First-principles data

At the DFT-r2SCAN level, a gallium dangling bond back-bonded to three nitrogen atoms near the interface of SiO2 on polar Al0.25Ga0.75N faces (0.6 Å into the Al0.25Ga0.75N from interface 1, the metal face, (0001), of Al0.25Ga0.75N against SiO2, total charge 0, reaction: among the atoms of Ga-H + HF, a step that breaks Ga-H and O-H and forms Al-F, Ga-O, Ga-O and H-H) (remark: one path at one site in one model; a more direct path may be much lower; may include a change elsewhere in the stack; more than one step, with one saddle converged; not checked against measurements) shows an ETS − [E(neutral passivated site) + E(HF, gas)] of -0.44 eV.